DFT results

crystal; symmetry; theory; reflectance (450 nm) [%]; reflectance (550 nm) [%]; reflectance (633 nm) [%]; reflectance (650 nm) [%]
HfZrCO; R3m; DFT (r2SCAN); 48; 63; 70; 71
K4IrH6; Im-3m; DFT (r2SCAN); 6; 2; 2; 3
ScPdCuAl; F-43m; DFT (r2SCAN); 31; 45; 67; 68
Sc3Cu2Ga3; Cmcm; DFT (r2SCAN); 42; 48; 53; 54